DFT results

free-standing (010) slab of polar orthorhombic (Pca21) Hf0.5Zr0.5O2 with 8 cation layers, polar axis c, Hf and Zr in alternate planes, in-plane lattice relaxed, with areas as cut, bare / r²SCAN+rVV10 (remark: not checked against measurements) / average bond length in cation layer 1 from the surface (averaged over both surfaces): 2.080 Å / average bond length in cation layer 2 from the surface (averaged over both surfaces): 2.137 Å / average bond length in cation layer 3 from the surface (averaged over both surfaces): 2.145 Å / average bond length in cation layer 4 from the surface (averaged over both surfaces): 2.141 Å
a free-standing (101) film of 8 cation layers cut from polar orthorhombic (Pca21) ZrO2, polar axis c, with 1 NH3 taken up on each face per 37 Å² cell / r²SCAN+rVV10 (remark: not checked against measurements; it may have no barrier to the lower form; only metastable) / ⟨d_bond⟩ in cation layer 1 from the P+ face: 2.097 Å / ⟨d_bond⟩ in cation layer 2 from the P+ face: 2.120 Å / ⟨d_bond⟩ in cation layer 3 from the P+ face: 2.135 Å / ⟨d_bond⟩ in cation layer 4 from the P+ face: 2.124 Å / ⟨d_bond⟩ in cation layer 5 from the P+ face: 2.134 Å / ⟨d_bond⟩ in cation layer 6 from the P+ face: 2.136 Å
freestanding (100)-oriented tetragonal HfO2 (P42/nmc) thin film with a thickness of 16 cation layers, indices defined for lattice constants 3.6, 3.6, 5.2 Å, nothing adsorbed / r²SCAN+rVV10 (remark: not checked against measurements) / average bond length in cation layer 1 from the surface (averaged over both surfaces): 2.101 Å / average bond length in cation layer 2 from the surface (averaged over both surfaces): 2.129 Å / average bond length in cation layer 3 from the surface (averaged over both surfaces): 2.103 Å / average bond length in cation layer 4 from the surface (averaged over both surfaces): 2.133 Å / average bond length in cation layer 5 from the surface (averaged over both surfaces): 2.119 Å / average bond length in cation layer 6 from the surface (averaged over both surfaces): 2.141 Å
9-cation-layer rutile (P42/mnm) TiO2(001) slab in vacuum, adsorbate-free / r²SCAN+rVV10 (remark: not checked against measurements) / average bond length in cation layer 1 from the surface (averaged over both surfaces): 1.823 Å / average bond length in cation layer 2 from the surface (averaged over both surfaces): 1.943 Å / average bond length in cation layer 3 from the surface (averaged over both surfaces): 1.925 Å / average bond length in cation layer 4 from the surface (averaged over both surfaces): 1.944 Å / average bond length in cation layer 5 from the surface (averaged over both surfaces): 1.949 Å